Computed values

Within r²SCAN + spin-orbit coupling, electrons in Ba6Ge2NF (P21/c) (remark: The undoped crystal's own electrons and holes change the coefficient by 10 μV/K or more up to 10¹⁸ per cm³ at 600 K and up to 10¹⁹ at 900 K, and the second set's often at heavier doping and lower temperature too. Those values hang on the gap, and on giving electrons and holes the same relaxation time. r2SCAN usually makes a gap too narrow. HSE06 gives these bands a gap of 0.78 eV) is found to have a max. power factor/τ (Seebeck magnitude ≥ 100 μV/K, T = 300 K) of 3.7 ×10¹⁰ W/(m K² s) and a max. power factor/τ (Seebeck magnitude ≥ 100 μV/K, T = 600 K) of 16 ×10¹⁰ W/(m K² s).
Within HSE06 + spin-orbit coupling, holes in Cd$_{3}$Te$_{2}$S (P3m1) is found to have a highest power factor normalised by the relaxation time at 300 K of 3.9 ×10¹⁰ W/(m K² s), a highest power factor normalised by the relaxation time at 600 K of 10 ×10¹⁰ W/(m K² s) and a highest power factor normalised by the relaxation time at 900 K of 19 ×10¹⁰ W/(m K² s).